Computed values

tetragonal CS2 in P4_2/mnm / HSE06+D3 / computed smallest direct gap 4.066 eV / elastic constant C11 2.98 GPa / elastic constant C12 3.23 GPa / elastic constant C13 3.51 GPa / elastic constant C33 6.40 GPa / elastic constant C44 1.19 GPa
cubic Cd3In in Pm-3m / SevenNet-l3i5 (machine-learned potential) / lowest optical phonon at the zone centre (negative if imaginary) 21.95 cm⁻¹